1. InGaZnO4 with an amorphous structure, In atom (with a share of the trapped electrons; neighbours O at 2.14, 2.25, 2.26, 2.29 and 2.46 Å; nearest metal Zn at 2.69 Å; 1.94 Å from the defect) at an O vacancy (charge 0; the missing O was bonded to 1 In and 3 Zn; nearest metals Zn at 1.6 Å, Zn at 1.8 Å, In at 1.9 Å, Zn at 2.5 Å and Ga at 3.3 Å): HSE06 ΔSCF on r²SCAN geometries (remark: not checked against measurements; a learned potential made the glass) In 3d core-level shift (CLS) from the mean In binding energy in the pristine film -0.45 eV